- O segregant at the Σ11 (113)[1-10] STGB in fcc Ir, substituting on the most compressed Ir site, one solute atom per 0.86 nm²: r²SCAN (remark: this method missed its lab check; the solute relaxes over 1 Å off that site) energy change on moving the solute from a substitutional site in bulk Ir to the segregation site -0.01 eV
- P at the coincidence interface of Ir(111) with O-terminated α-quartz SiO2(0001), most stable interstitial site, one solute atom per 0.83 nm², matched at 13:4 surface cells, rotated by 13.9°, SiO2 strained by -0.4% and -0.4%: r²SCAN (remark: not checked against measurements; an idealized interface, with no sites tried inside the SiO2; the partner has distorted) energy change on moving the solute from a substitutional site in bulk Ir to the segregation site -3.92 eV
- sulfur at the coincidence-lattice interface between the (111) face of Ir and the (001) face of TiN, one solute atom per 1.02 nm², matched at 16:11 surface cells, rotated by 4.3°, TiN strained by 3.6% and 0.3%: PBEsol (remark: not checked against measurements; an idealized interface, with no sites tried inside the TiN) solute binding energy at the most stable site relative to a substitutional site in bulk Ir, negative if bound -1.47 eV
- F at the coincidence interface of Ir(111) with Ti(0001), one solute atom per 1.02 nm², matched at 16:13 surface cells, rotated by 13.9°, Ti strained by 2.7% and 2.7%: RPBE (remark: not checked against measurements; an idealized interface, with no sites tried inside the Ti; the interface's composition is only metastable; a lower structure may exist; a lower, rearranged form isn't counted) solute binding energy at the most stable site relative to a substitutional site in bulk Ir, negative if bound -5.15 eV